First-principles data

At the B2GP-PLYP-D3(BJ)//ωB97X-D3(BJ) level, gaseous TiF3(NH3) (name: amminetrifluorotitanium) (remark: not checked against measurements; this method's vertical and adiabatic electronic energies are in an impossible order, so at least one is poor) shows an EA_vert of 0.10 eV.
At the PBE0-D3(BJ)//ωB97X-D3(BJ) level, gaseous Co(vtms)(CO)(NO) (name: carbonyl(nitrosyl)(vinyltrimethylsilane)cobalt) (remark: not checked against measurements; the double hybrid and the other functionals disagree) shows an EA_vert of 0.76 eV and an adiabatic electron affinity (AEA) of 1.09 eV.
According to CCSD(T)//ωB97X-D3(BJ), gaseous TiClBr (name: bromochlorotitanium) (remark: not checked against measurements; this method's vertical and adiabatic electronic energies are in an impossible order, so at least one is poor) has an EA_vert of 1.37 eV.